{"compound": "AsCa2Rh3", "space_group": "#166", "system": "neutral boron interstitial defect, 24-atom supercell, elemental reference states", "method": "r2SCAN meta-GGA", "defect formation energy [eV]": 1.46}
{"compound": "TiV2Cr", "space_group": "P4/mmm", "system": "neutral Cr-on-Ti antisite, 32-atom cell, from the pure elements", "method": "PET-OMat-S (machine-learned potential)", "defect formation energy [eV]": 0.18}
{"compound": "Zr3TiWSi3", "space_group": "P-6c2", "system": "neutral Zr interstitial, 32-atom cell, from the pure elements", "method": "r2SCAN meta-GGA", "defect formation energy [eV]": 4.05}
{"compound": "CoO6Sc2Sn", "space_group": "#146", "system": "neutral oxygen vacancy (site 2 of 2), 40-atom supercell, elemental reference states", "method": "r2SCAN meta-GGA", "defect formation energy [eV]": 5.28}
{"compound": "CaSb", "space_group": "#189", "system": "neutral calcium self-interstitial, supercell of 36 atoms, under antimony-rich conditions", "method": "r2SCAN meta-GGA", "remark": "doubtful: the cell's symmetry or starting geometry may have kept it from a lower structure", "defect formation energy [eV]": 1.26}
{"compound": "KPPb", "space_group": "#186", "system": "neutral lead vacancy, 24-atom supercell, elemental reference states", "method": "BLYP", "remark": "doubtful: it includes the strain energy of another functional's geometry", "defect formation energy [eV]": 2.11}
{"compound": "CoPtSi", "space_group": "#216", "system": "neutral silicon on the platinum site, 24-atom supercell, elemental reference states", "method": "r2SCAN meta-GGA", "defect formation energy [eV]": 1.52}
{"compound": "CdMgS2", "space_group": "#156", "system": "neutral magnesium on the cadmium site (site 1 of 2), 32-atom supercell, elemental reference states", "method": "mBEEF", "defect formation energy [eV]": -1.80}
{"compound": "Hf3S4Se6Ti2", "system": "neutral sulfur vacancy (site 2 of 4) in a sheet, 30-atom supercell, elemental reference states", "method": "r2SCAN meta-GGA", "defect formation energy [eV]": 3.21}
{"compound": "Pb6S2Se3Te", "space_group": "#164", "system": "neutral tellurium on the sulfur site, 48-atom supercell, elemental reference states", "method": "HSE06 hybrid DFT", "defect formation energy [eV]": 0.42}
{"compound": "Al4CuIrNi2", "space_group": "#25", "system": "neutral copper on the iridium site (next to 8 Al, 3 Cu and 3 Ir), 32-atom supercell, elemental reference states", "method": "DFT (PBEsol)", "defect formation energy [eV]": 1.31}
{"compound": "BaPdSn", "space_group": "#198", "system": "neutral hydrogen interstitial defect, 24-atom supercell, elemental reference states", "method": "BLYP", "remark": "doubtful: it includes the strain energy of another functional's geometry", "defect formation energy [eV]": -0.04}